First-principles data

Task: estimate the r²SCAN+rVV10 result for Mo<sub>3</sub>Se<sub>2</sub>S<sub>4</sub> [No. 187].
Answer: mean electron mass 0.66 m_e

Q: What does r²SCAN+rVV10 give for C<sub>12</sub>H<sub>12</sub>CoN<sub>10</sub>O<sub>10</sub>S<sub>2</sub> [No. 2]?
A: The mean electron mass is 13.00 m_e.